With AM05, we obtain for neutral antisite Al on the Ir sublattice in rhombohedral Al4Ni2IrRu (R-3m) (32-atom supercell, elemental reference states) (remark: doubtful: it includes the strain energy of another functional's geometry) an energy of formation of 2.19 eV.

Calculations on a neutral missing Pd atom (site 1 of 2) in monoclinic In6Pd6Ca (C2/m) (26-atom supercell, elemental reference states) with vdW-DF3-opt2 (remark: doubtful: it includes the strain energy of another functional's geometry) yield an energy of formation of 1.45 eV.

With HSE06, we obtain for a neutral missing Sc atom (site 2 of 2) in rhombohedral In3Sc2N5 (R3m) (30-atom supercell, elemental reference states) (remark: doubtful: it includes the strain energy of another functional's geometry) an energy of formation of 10.19 eV.

With vdW-DF2, we obtain for a neutral missing As atom (site 2 of 3) in rhombohedral AlGa4N2As3 (R3m) (30-atom supercell, elemental reference states) (remark: doubtful: it includes the strain energy of another functional's geometry) an energy of formation of 0.06 eV.

Calculations on a neutral missing Pt atom (site 4 of 4) in tetragonal Ga2Pt9Y (P4/mmm) (24-atom supercell, elemental reference states) with r2SCAN yield an energy of formation of 1.12 eV.

Calculations on a neutral missing Pt atom (next to 8 Pt, 2 W and 2 Zn) in tetragonal ZnPt6W (P4/mmm) (32-atom supercell, elemental reference states) with r²SCAN+SOC (remark: doubtful: it includes the strain energy of another functional's geometry) yield an energy of formation of 1.52 eV.

Calculations on a neutral missing Sb atom (site 1 of 2) in monoclinic Sn2Sb2Te5 (Cm) (36-atom supercell, elemental reference states) with PBEsol (remark: doubtful) yield an energy of formation of 0.96 eV.

Calculations on a neutral missing Mg atom (site 1 of 5) in tetragonal SnInMg14 (P4/mmm) (32-atom supercell, elemental reference states) with PBEsol (remark: doubtful) yield an energy of formation of 0.76 eV.

With PBEsol, we obtain for a neutral missing O atom in hexagonal ZnSc3O (P6_3/m) (30-atom supercell, elemental reference states) an energy of formation of 6.21 eV.

With r²SCAN+D3(BJ), we obtain for a neutral missing H atom (2-fold site) in monoclinic KH3Cu2Se2O10 (C2/m) (36-atom supercell, elemental reference states) (remark: doubtful) an energy of formation of 2.49 eV.

Calculations on a neutral Ti-on-Sc antisite in LiScTi2O6 (Pmc21) (40-atom cell, from the pure elements) with r2SCAN yield an energy of formation of 2.21 eV.

Calculations on a neutral missing In atom (8-fold site) in orthorhombic In3RhMg2 (Pmma) (24-atom supercell, elemental reference states) with rev-vdW-DF2 (remark: doubtful: it includes the strain energy of another functional's geometry) yield an energy of formation of 1.72 eV.

Calculations on a neutral missing Co atom (next to 8 Fe) in tetragonal Co2Fe (P4/mmm) (Fe-rich case, periodic cell with 24 atoms) with PBEsol yield an energy of formation of 1.79 eV.

With PBEsol, we obtain for neutral antisite Al on the Sb sublattice in monoclinic AlGa3As2Sb2 (C2) (48-atom supercell, elemental reference states) (remark: doubtful: it includes the strain energy of another functional's geometry) an energy of formation of 1.79 eV.

With r2SCAN, we obtain for a neutral missing S atom (next to 6 Pb) in orthorhombic PbSnS2 (Pmmm) (24-atom supercell, elemental reference states) an energy of formation of 2.39 eV.

With PET-OMat-S (machine-learned potential), we obtain for a neutral missing Sb atom (next to 2 Ga and 2 In) in orthorhombic Ga3InAs2Sb2 (Pmm2) (32-atom supercell, elemental reference states) an energy of formation of 1.45 eV.

Calculations on a neutral Al-on-Pt antisite (5-fold site) in LaPt2AlSi (P4/nmm) (40-atom cell, from the pure elements) with PBEsol yield an energy of formation of 1.73 eV.

Calculations on a neutral Pd-on-Pt antisite in RhPt3Pd3 (R-3) (28-atom cell, from the pure elements) with r²SCAN+SOC (remark: doubtful: it includes the strain energy of another functional's geometry) yield an energy of formation of 0.06 eV.

Calculations on a neutral missing Ga atom (site 2 of 2) in tetragonal Al2Ga2SrBa (P4mm) (24-atom supercell, elemental reference states) with rMS-RPBEl (remark: doubtful: it includes the strain energy of another functional's geometry) yield an energy of formation of 1.85 eV.

With MACE-MPA-0 (machine-learned potential), we obtain for a neutral missing Au atom (site 3 of 3) in tetragonal Au4MgSr2Ge3 (P-4m2) (30-atom supercell, elemental reference states) an energy of formation of 1.41 eV.

With r2SCAN, we obtain for neutral antisite Al on the Zr sublattice in tetragonal Al4Ta2Zr (I4/mmm) (28-atom supercell, elemental reference states) an energy of formation of 3.20 eV.

Calculations on neutral antisite Ni on the Zn sublattice in cubic ZnNi4Mg (F-43m) (24-atom supercell, elemental reference states) with HSE06 (remark: doubtful: it includes the strain energy of another functional's geometry) yield an energy of formation of 0.93 eV.

Calculations on neutral interstitial S in monoclinic Cd3Mg2SSe4 (Cm) (30-atom supercell, elemental reference states) with HSE06 (remark: doubtful: it includes the strain energy of another functional's geometry) yield an energy of formation of 1.13 eV.

With r2SCAN, we obtain for neutral antisite W on the Ru sublattice in tetragonal Co2RuW (P4/mmm) (32-atom supercell, elemental reference states) an energy of formation of 0.72 eV.